{"formula": "ordered In₀.₅Al₀.₅P", "sg": "No. 115", "case": "Al-site Ce", "xc": "r²SCAN", "unpaired electrons (charge +1)": 0.0, "unpaired electrons (charge 0)": 1, "local moment on the Ce atom (charge 0, in its PAW sphere) [μB]": 0.95}
{"formula": "gaseous Mo(EtCp)(CO)", "case": "name: carbonyl(ethylcyclopentadienyl)molybdenum", "xc": "r2SCAN-D4//ωB97X-D3(BJ)", "remark": "a ground state's spin is unsure", "adiabatic electron affinity [eV]": 0.90}